Computed values

[HSE06] triclinic Cu₄In₂Al₂S₆TeSe (P1, triclinic), 1.5 GPa: maximum distance from S to its first-shell neighbors = 2.489 angstrom, volumetric change = -2.110 %
[HSE06] BaCu2TiS4 (I222): maximum distance from S to its first-shell neighbors = 2.268 angstrom
[HSE06+D3] monoclinic S (C2/c, monoclinic), 6 GPa: maximum distance from S to its first-shell neighbors = 2.114 angstrom, volumetric change = -27.61 %
[r²SCAN] KInS2 (Pna21), +1% biaxial strain in the (100) plane: maximum distance from S to its first-shell neighbors = 2.502 angstrom, lattice strain perpendicular to the (100) planes = -0.827 %
[r²SCAN] Sc5SeS4 (Immm), -0.5% uniaxial strain along [100]: maximum distance from S to its first-shell neighbors = 2.637 angstrom, mean transverse normal strain = 0.160 %
[HSE06+D3] C10H6S2 (P-1), at 1 GPa: maximum distance from S to its first-shell neighbors = 1.726 angstrom, volumetric change = -7.607 %
[HSE06] monoclinic MgHg₂S₃ (Cc, monoclinic), uniaxially strained by +1.2% along [010]: maximum distance from S to its first-shell neighbors = 2.571 angstrom, mean transverse normal strain = -0.418 %
[r²SCAN] monoclinic Ag₂Te₂S (C2/m, monoclinic), uniaxially strained by +3% along [010]: maximum distance from S to its first-shell neighbors = 2.732 angstrom, mean transverse normal strain = -1.202 %
[r2SCAN+rVV10] monoclinic Sn₄S₂OSe₃Te₂ (Pm, monoclinic): maximum distance from S to its first-shell neighbors = 2.625 angstrom
[r2SCAN+D3(BJ)] C4N5S3 (P-1), +2% biaxial strain in the (100) plane: maximum distance from S to its first-shell neighbors = 1.726 angstrom, lattice strain perpendicular to the (100) planes = -1.666 %
[HSE06] Cu2HgZrS2Te2 (C2), -2.25% uniaxial strain along [001]: maximum distance from S to its first-shell neighbors = 2.644 angstrom, mean transverse normal strain = 0.931 %
[HSE06] triclinic Sr₁₀N₄SeS₃ (P1, triclinic), -2% isotropic strain within the (010) plane: maximum distance from S to its first-shell neighbors = 3.137 angstrom, lattice strain perpendicular to the (010) planes = 1.083 %
[r2SCAN+D3(BJ)] stibnite-type Bi₂S₃, 2 GPa: maximum distance from S to its first-shell neighbors = 2.977 angstrom, volumetric change = -4.724 %
[HSE06] triclinic Zn₆S₂Te₃Se (P1, triclinic), 1 GPa: maximum distance from S to its first-shell neighbors = 2.398 angstrom, volumetric change = -1.669 %
[r2SCAN+D3(BJ)] monoclinic C₂₆H₁₀F₄S₄ (P2₁/c, monoclinic): maximum distance from S to its first-shell neighbors = 1.762 angstrom
[r²SCAN] monoclinic Li₂CuSbS₄ (Pc, monoclinic), -1% isotropic strain within the (001) plane: maximum distance from S to its first-shell neighbors = 2.473 angstrom, lattice strain perpendicular to the (001) planes = 1.007 %
[r²SCAN] orthorhombic ordered SnS₀.₇₅Te₀.₂₅ (Amm2, orthorhombic), -0.8% isotropic strain within the (100) plane: maximum distance from S to its first-shell neighbors = 3.318 angstrom
[r²SCAN] orthorhombic LaSO (Cmce, orthorhombic): maximum distance from S to its first-shell neighbors = 2.093 angstrom
[r²SCAN] orthorhombic AgCNS: maximum distance from S to its first-shell neighbors = 1.644 angstrom
[HSE06+D3] monoclinic C₄H₇BrINS₂ (Cc, monoclinic), uniaxially strained by -1.5% along [100]: maximum distance from S to its first-shell neighbors = 1.809 angstrom
[r2SCAN+D3(BJ)] Hf2ReS3Se3 (Cm), +0.5% biaxial strain in the (001) plane: maximum distance from S to its first-shell neighbors = 2.604 angstrom, lattice strain perpendicular to the (001) planes = -0.174 %
[HSE06] triclinic ordered PtSe₀.₁₂₅S₀.₈₇₅ (P1, triclinic), uniaxially strained by -0.8% along [010]: maximum distance from S to its first-shell neighbors = 2.370 angstrom, mean transverse normal strain = 0.276 %
[r²SCAN] monoclinic Ag₂SiS₃ (P2₁/c, monoclinic), +2% isotropic strain within the (001) plane: maximum distance from S to its first-shell neighbors = 2.181 angstrom, lattice strain perpendicular to the (001) planes = -2.379 %
[r2SCAN+D3(BJ)] monoclinic C₆H₄S₄ (P2₁/c, monoclinic), 1.5 GPa: maximum distance from S to its first-shell neighbors = 1.750 angstrom, volumetric change = -8.458 %